Calculated properties

compound; symmetry; method; result
orthorhombic La6YMg5; No. 65; r2SCAN; "⟨q_Bader⟩(La) 0.54 e; ⟨q_Bader⟩(Y) -0.39 e; ⟨q_Bader⟩(Mg) -0.58 e"
orthorhombic LiLa4CuO8; No. 65; r2SCAN; "electron DOS effective mass 5.5 m0; effective density of states at the conduction band edge at 300 K 3.2e+20 cm^-3; ΔE to next CB 2.98 eV; effective mass of a hole (m*_h) 2.2 m0; m*_DOS,h 4.8 m0; hole effective density of states (Nv) at 300 K 2.6e+20 cm^-3"
triclinic C14H20AuNS; No. 2; r2SCAN+rVV10; theoretical band gap E_g 2.75 eV
rhombohedral K4BeP2; No. 166; r2SCAN+rVV10 shifted to the HSE06 gap; "ordinary refractive index at 589 nm 2.20; refractive index along the c axis at 589 nm 2.68"
monoclinic La2YHfAs4; No. 10; r2SCAN+rVV10; "C11 158 GPa; C12 44.2 GPa; C13 62.9 GPa; C22 156 GPa; C23 63.1 GPa; C33 147 GPa"
monoclinic Hg2AsCl2; No. 12; r2SCAN+rVV10; heat of formation -0.60 eV/atom
cubic V6AuSb; No. 200; r2SCAN; "plasma energy 1.23 eV; rms Fermi velocity ⟨v_F²⟩^(1/2) 1.55 ×10⁵ m/s; ρ·λ 52.8 ×10⁻¹⁶ Ω m²"
triclinic RbCuI2Cl6; No. 2; r2SCAN+rVV10; "formation energy relative to the convex hull 102 meV atom⁻¹; cohesive energy 2.36 eV/atom; mass density 3.31 g/cc; formation energy with SOC -0.788 eV/atom"